- AlSb [F-43m], Mn on Al's site, with the pure elements as reservoirs: r2SCAN+rVV10 with HSE06 band edges (remark: not checked against measurements) formation energy with Fermi level in mid gap 0.55 eV, most stable charge with Fermi level in mid gap -1 e
- tetragonal tin(II) oxide, substitutional erbium on the tin site, μ_i = μ_i(pure element) for every species: r2SCAN+rVV10 with HSE06 band edges (remark: an unsure finite-size correction; the guest's 4f shell is frozen; not checked against measurements) formation energy with Fermi level in mid gap -3.77 eV, most stable charge with Fermi level in mid gap 1 e